DFT-HSE06 gives interstitial H near the interface of amorphous Al2O3 on β-Ga2O3(-201) (0.0 Å into the β-Ga2O3 from interface 2, bonded to 1 O at charge +1, bonded to 1 Ga at charge -1) (remark: one site in one model) a net spin moment, q = +1 of 0.00 μB, a shortest bond length of the H atom, to O, charge state +1 of 0.970 Å and a q_IAO(H), charge state +1 of 0.41 e.

LC-ωPBE-D3(BJ)/SMD//B3LYP-D4 predicts that the aqueous cleavage of the Si-Si bond of Si(OH)-Si at a corner of a ten-atom cage cut from silicon and capped with H, as on a (111) face (a cluster model of silicon) by F⁻ (3 further explicit waters, etchant at 1 mol/L, associative path) (remark: this method missed its lab check) has a ΔG of the reactant complex vs. separated reactants (25 °C) of 21.2 kJ mol⁻¹, a first transition-state free energy referenced to the reactants at infinite separation (silicon–fluorine bond formation, 25 °C) of 54.2 kJ mol⁻¹, a ΔG of the first intermediate (adduct) vs. separated reactants at 25 °C of 48.5 kJ mol⁻¹, a Gibbs energy of the 2nd intermediate with respect to the infinitely separated reactants at 25 °C (bond ruptured, new group attached to the centre) of 75.8 kJ mol⁻¹, a relative Gibbs energy of the third transition state (hydrogen transfer, 25 °C, separated reactants = 0) of 90.7 kJ mol⁻¹ and a Gibbs free energy of the product complex relative to the separated reactants at 25 °C of -27.0 kJ mol⁻¹.